Computed values

Task: estimate the AM05+U result for Cr substituting for Ga in α-AgGaO2 (R-3m) (14.3% Cr).
Answer: net spin moment of the cell 3 μB and largest spin moment on one atom 3.039 μB